Calculated properties

[PBEsol+SOC] CuSiS3 [C2/m]: density of states N(E) averaged over approximately E_F ± 0.2 eV = 0.557 states/eV per atom, largest on-site spin moment = 0.141 Bohr magnetons, largest orbital moment magnitude on any atom = 0.006 Bohr magnetons